Q: What does PBEsol on HSE06 geometries give for an O vacancy (charge 0; 5.7 Å into the amorphous ZrO2 from the interface; nearest its centre are Zr at 1.8 Å, Zr at 1.9 Å and Zr at 2.1 Å) in a stack of a-ZrO₂/a-Al₂O₃ stack (remark: atoms' shifts narrowly missed their lab check; one small model of the interface; includes a wider rearrangement of the stack)?
A: The initial-state Zr 3d binding-energy shift caused by the defect (one atom 1.8 Å from the defect's centre) is -0.42 eV, the initial-state Zr 3d binding-energy shift caused by the defect (one atom 1.9 Å from the defect's centre) is -0.22 eV, the initial-state Zr 3d binding-energy shift caused by the defect (one atom 2.1 Å from the defect's centre) is -0.17 eV, the initial-state O 1s binding-energy shift caused by the defect (one atom 2.3 Å from the defect's centre) is 0.17 eV, the initial-state O 1s binding-energy shift caused by the defect (one atom 2.4 Å from the defect's centre, the lower in value of 2 sorts there) is 0.25 eV and the initial-state O 1s binding-energy shift caused by the defect (one atom 2.4 Å from the defect's centre, the higher in value of 2 sorts there) is 0.45 eV.